ordered W0.75Mo0.25Te2 (space group Pm) by MACE-MPA-0 (machine-learned potential) (remark: doubtful: it includes the strain energy of another functional's geometry) → formation energy -0.15 eV atom⁻¹
GeSb2Te4 (space group R-3m), neutral Te_Sb center, supercell size: 28 atoms by r2SCAN → average outward displacement of the defect's nearest neighbors 0.047 Å, greatest distance moved by any host atom 0.178 Å
WSiC2 (space group R3m), (11-20) surface, 7.8 Å film by PBE → density of states N(E) averaged over approximately E_F ± 0.2 eV 0.415 states/eV per atom
AgScGe, slab model of the (10-10) surface, around 8 Å in thickness, indices relative to the ordered structure's axes by r²SCAN+rVV10 → work function φ 3.85 eV
Ni3Pd3GeSi2 (space group P-6), In_Si center (next to 6 Ni and 3 Pd), x_In = 25% by PBEsol → a-axis length 6.078 Å, unit-cell edge length c 3.703 Å, ⟨d⟩ from the doped site to its 9 NNs 2.572 Å, relative change in volume per atom 4.468 %
CrB-type NbB (space group Cmcm), (001) surface, 6.3 Å film by PBE → mean nearest-neighbor separation 2.050 Å, geometric slab thickness excluding atomic radii 4.632 Å, min. internuclear distance 1.776 Å
MgCuAl2 (space group Cmcm), Cd substituting for Al, 1 in 16 by PBE (remark: doubtful: it includes the strain energy of another functional's geometry) → energy of substitution 0.45 eV
ordered Hf0.2Ti0.8N (space group Immm), (001) surface plane, 15.3 Å thick film by PBE → surface formation energy 2.61 J/m2